{"formula": "CaGe3Te4", "sg": "Pm", "xc": "HSE06", "calculated energy band gap [eV]": 0.78}
{"formula": "cubic TiPbO3", "xc": "RS-DDH", "calculated energy band gap [eV]": 2.57}
{"formula": "C3H5ClN2S", "sg": "P21/c", "xc": "PBE0", "calculated energy band gap [eV]": 6.18}
{"formula": "Au4Rh4Zr", "sg": "I4/mmm", "xc": "LDA", "calculated energy band gap [eV]": 0.00}
{"formula": "Ca8Co", "sg": "Fm-3m", "case": "+1.5% uniaxial strain along [110]", "xc": "GAM", "calculated energy band gap [eV]": 0.00}
{"formula": "NiScO3", "sg": "Pnma", "case": "magnetic moments reversed on every other (110) plane", "xc": "HSE06", "calculated energy band gap [eV]": 2.12}
{"formula": "Al2NiS4", "sg": "C2/m", "case": "fixed NiCr2S4 cell", "xc": "WC", "calculated energy band gap [eV]": 0.00}
{"formula": "CO2-III", "sg": "Cmce", "case": "pressure: 2 GPa", "xc": "TASK", "calculated energy band gap [eV]": 8.66}
{"formula": "YbRbSe2", "sg": "R-3m", "case": "fixed RbEuSe2 cell", "xc": "PBEsol", "remark": "4f levels left out", "calculated energy band gap [eV]": 2.11}
{"formula": "NiCoHf2Si2Ge2", "sg": "P1", "case": "P1 ordering, 38% unlike pairs", "xc": "HSE06", "calculated energy band gap [eV]": 0.00}
{"formula": "Al2In3N2P3", "sg": "R3m", "case": "under biaxial strain of -3% in the (0001) plane, other dimensions fixed", "xc": "WC", "calculated energy band gap [eV]": 0.00}
{"formula": "WNbC2", "sg": "Pmm2", "xc": "r2SCAN", "calculated energy band gap [eV]": 0.00}